Computed values

According to r2SCAN+rVV10, one Ru adatom on free-standing monolayer h-BN with a four-atom hole (one N and its three neighbours) whose 6 rim atoms are replaced by O (remark: not checked against measurements; the top is a crossing of two electronic states; assumes that the spin changes freely) has a barrier to cross the sheet from its landing position of 0.76 eV. At the HSE06 hybrid DFT level, a defect pair of a C-for-N substitution and a missing N atom (CN–VN) in aluminum nitride (AlN) (ground-state configuration in each charge state) (remark: not checked against measurements) shows a lowest principal elastic dipole moment at charge 0 (positive sign: defect expands the lattice) of 1.5 eV, a second-largest principal component of the elastic dipole tensor for charge state 0 (positive if the defect expands the lattice) of 4.2 eV and a maximum eigenvalue of the elastic dipole tensor Pij for q = 0 (positive = expansive) of 5.8 eV. According to r2SCAN+rVV10, a free-standing HfO₂ slab (parent phase: polar orthorhombic Pca21, orientation: (011), cation layers: 8) (P ∥ c, 1×2 cell, 1 O²⁻ moved (P− face → P+ face) per 74 Å²) (remark: not checked against measurements) has an average bond distance in metal layer 7 counting from the positively polarised surface of 2.125 Å and an average bond distance in metal layer 8 counting from the positively polarised surface of 2.058 Å. At the r2SCAN on r2SCAN+rVV10 geometries level, a surface O atom (bonded to Ga, and to W of the adsorbate; 0.5 Å below the adsorbate-free surface's top heavy atom) beside the adsorbed product of the step O-H* + WF6 → O-WF5* + HF on amorphous InGaZnO₄ surface with OH at an areal density of 6.9 nm⁻² (coverage = 0.86/nm2) (remark: one small patch, and a learned potential made the glass; the surface is metastable, as it has a lower form; the product may have lower forms) shows a ground-state Bader charge of O of -1.05 e and a Bader atomic charge q(O) in the core-hole final state, hole charge counted of -0.67 e. At the r2SCAN meta-GGA level, an O atom (bonded to 1 In and 3 Zn; 3.08 Å from the defect) at an O vacancy (charge +2; the missing O was bonded to 1 In and 3 Zn; nearest metals Zn at 1.9 Å, In at 2.1 Å, Zn at 2.2 Å, Zn at 3.1 Å and Zn at 3.2 Å) in amorphous In-Zn-O with In:Zn = 1:1 (remark: not checked against measurements; a learned potential made the glass; without the cell's charged background, about 0.2 eV higher per unit of positive charge; with the core hole its sign may differ) shows an initial-state contribution to the O 1s binding energy shift from the average over O atoms in the defect-free film of 0.02 eV and a change in the atom's initial-state O 1s binding energy on introducing the defect of -0.04 eV. According to ωB97M-V//ωB97X-D3(BJ), the gas-phase dissociation HfCpMe⁺ → HfMe⁺ + Cp (remark: not checked against measurements; spin-contaminated) has a reaction energy for dissociation at 0 K of 4.64 eV. At the ωB97X-D3(BJ) level, gaseous SeO(OH)2⁺ (doublet, cation of: dihydroxooxoselenium) shows an energy of zero-point vibrations of 0.817 eV, a lowest harmonic frequency of 192 cm^-1 and a highest normal-mode frequency (harmonic) of 3723 cm^-1. At the LAK on r2SCAN geometries level, an O atom (neighbours Ga at 1.87 Å (which has 3 O), Zn at 2.02 Å (4 O), Zn at 2.03 Å (4 O), In at 2.16 Å (5 O); 2.84 Å from the defect) at an O vacancy holding one H (charge 0; as H on metal; the missing O was bonded to 1 Ga and 2 Zn; nearest metals Ga at 1.8 Å, Zn at 1.9 Å, Zn at 2.1 Å, Zn at 3.2 Å and Zn at 3.2 Å) in amorphous phase of In-Ga-Zn-O with 1:1:4 cation stoichiometry (remark: not checked against measurements; a learned potential made the glass; this form is never the stable one in HSE06) shows an isotropic component of the ¹⁷O hyperfine tensor of -41.1 MHz, a smallest-magnitude ¹⁷O A-tensor principal component of -32.9 MHz, a principal value of A(¹⁷O) with the second-largest magnitude of -33.0 MHz and a largest-magnitude principal value of the ¹⁷O hyperfine tensor of -57.3 MHz.